DFT results

Formula, Symmetry, Functional, K_0 [GPa]
La2PtSi3, No. 191, r²SCAN, 103
FeRuSi2, No. 123, r²SCAN, 263
Ba2AuZn3Ge4, No. 115, r²SCAN, 63
C4H7CdN3O6S, P-1, r2SCAN+rVV10, 26
MgMoB4, Immm, r²SCAN, 237
CuZrNS, No. 166, r²SCAN, 147
TiRhPdIn, No. 119, r²SCAN, 177
Pr(OH)3, P63/m, r²SCAN, 69